{"compound": "CH3CHI adsorbed on the Cu (111) facet", "method": "rev-vdW-DF2", "minimum adsorbate–surface C–Cu distance [Å]": 1.98, "minimum adsorbate–surface I–Cu distance [Å]": 2.74, "longest C-H bond length in the adsorbate [Å]": 1.11, "length of the C–C bond in the adsorbed state [Å]": 1.51, "length of the C–I bond in the adsorbed state [Å]": 2.28}